DFT results

Ru(0001), with a quarter layer of O in hcp hollows (2×2), surface Ru atom (bonded to 9 Ru, and to C of the adsorbate; 1.2 Å below the adsorbate-free surface's top heavy atom) beside intact adsorbed HfCp2Me2, coverage 0.99 per nm² by r2SCAN ΔSCF on r2SCAN+rVV10 geometries (remark: its lab check passed, but had no case like this; at best metastable, as a reacted form is lower) => E_B(Ru 3d5/2) (E_F = 0, calibrated to one experimental line) 279.68 eV, Ru 3d5/2 core-level shift with respect to the substrate line -0.32 eV, initial-state Ru 3d5/2 chemical shift referenced to the substrate signal -0.32 eV, Ru 3d5/2 core-level shift from the substrate line (final-state part only) 0.00 eV
RuAl(110) (clean surface), surface Ru atom (bonded to 6 Al and 4 Ru, and to C of the adsorbate; 0.1 Å above the adsorbate-free surface's top heavy atom; one of 2 alike) beside reacted tricarbonyl(2,3-dimethylbutadiene)ruthenium (split into C8H10O2Ru (on Al and Ru) and CO (on Ru)), adsorption density 1.00 nm⁻² by r2SCAN ΔSCF on r2SCAN+rVV10 geometries (remark: its lab check passed, but had no case like this; its calibration, in a metal, may not carry over; other products may be lower) => E_B(Ru 3d5/2) (E_F = 0, calibrated to one experimental line) 278.69 eV